First-principles data

a mean-field microkinetic model on r2SCAN+rVV10//rev-vdW-DF2 (worse than guessing on published processes) predicts that thermal atomic layer deposition of Ru on Ru(0001) using Ru(CO)5, O3 and H2, pulsed in that order (doses: 10 Pa for 2 s then 100 Pa for 10 s then 100 Pa for 10 s, with 5 s purges) (remark: this model missed its lab check; the model has no sink for the precursor's carbon, so any that stays limits growth; no sign that the precursor is stable) has a highest temperature of the ALD window, scanned from 50 to 400 °C of 75 °C.
a mean-field microkinetic model on rev-vdW-DF2 (worse than guessing on published processes) gives Rh thermal ALD on Rh(111) with RhH(CO)4 as the precursor and N2O as the co-reactant (doses: 10 Pa for 2 s then 100 Pa for 10 s, with 5 s purges) (remark: this model missed its lab check; the model has no sink for the precursor's carbon, so any that stays limits growth; no sign that the precursor is stable; rests on which adsorbates are assumed to crowd each other; the precursor may go on decomposing, so the real window may end far lower) a highest temperature of the ALD window, scanned from 50 to 400 °C of 50 °C.
a mean-field microkinetic model on r2SCAN+rVV10//rev-vdW-DF2 (worse than guessing on published processes) gives thermal ALD of iridium on Ir(111) from cyclopentadienylbis(ethylene)iridium(I) with consecutive NH3 and H2 pulses (doses: 10 Pa for 2 s then 100 Pa for 10 s then 100 Pa for 10 s, with 5 s purges) (remark: this model missed its lab check; the model has no sink for the precursor's carbon, so any that stays limits growth; no sign that the precursor is stable) a highest temperature of the ALD window, scanned from 50 to 400 °C of 400 °C.
a mean-field microkinetic model on RPBE//rev-vdW-DF2 (worse than guessing on published processes) predicts that thermal atomic layer deposition of RhSi from RhF6 and then Si2H6 on the silicon-terminated RhSi(011) surface (MnP structure, b < a < c) (doses: 10 Pa for 2 s then 100 Pa for 10 s, with 5 s purges) (remark: this model missed its lab check; some by-products' volatility is assumed; saturation is unsure, as dense layers rebuild the surface; a dose's limit may be the assumed depth at some temperatures; near this end, etching may be this functional's error) has a highest temperature of the ALD window, scanned from 50 to 400 °C of 300 °C.